Calculated properties

We ran HISS on RaNaSF (#129) and found that its volume is 23.8 Å³ per atom.
When LuRhPtAu (Pmmm) is calculated with HISS, the volume is 16.8 Å³ per atom.
We ran HISS on ordered Ta1.5Nb0.5W (#35) and found that its volume is 17.2 Å³ per atom.
We ran optB88-vdW on K2BrI (R-3m) and found that its volume is 39.5 Å³ per atom.